First-principles data

Cs2PdF4 (space group P42/mnm) / r²SCAN+rVV10 / G-modulus: 8 GPa / Young modulus: 20 GPa
cubic ScIn (space group Pm-3m, no. 221) / r²SCAN / G-modulus: 23 GPa / Young modulus: 63 GPa